Computed values

A surface N atom (bonded to 2 H and Si, and to Hf of the adsorbate; donating 2 H bonds to N; level with the adsorbate-free surface's top heavy atom) beside intact adsorbed HfBr4 on (0001) face of beta-Si3N4 bearing 6.0 NH2 and 6.0 NH species per square nanometre (at a coverage of 0.67/nm²) was studied in r2SCAN ΔSCF on r2SCAN+rVV10 geometries (remark: its lab check passed, but had no case like this), where its N 1s BE (vs. E_vac of the adsorbate-free surface, one-point calibration to experiment) equals 402.80 eV, its N 1s core-level shift with respect to the substrate line equals 2.38 eV, its N 1s core-level shift excluding final-state screening, relative to the same line of the substrate equals 2.02 eV and its final-state relaxation term in BE(N 1s) − BE(substrate N 1s) equals 0.36 eV.